Simulation summary

HSE06 (partly with r2SCAN force constants) + T-matrix and Boltzmann transport predicts that Li on Si's site in 3C-SiC in F-43m (charge -1, 2 unpaired electrons, no free-carrier scattering, 1e20 defects/cm³) (remark: the same calculation in r2SCAN missed its lab check on dopants that give free carriers; the defect's scattering is probably a little low; leaves out scattering by the defect's spin or reorientation; may not be converged in the phonon mesh; rough, as its electronic state depends on the k-points) has a loss of lattice thermal conductivity (LTC) at room temperature of 55 % and an additional thermal resistivity at room temperature of 2.3 m K/kW.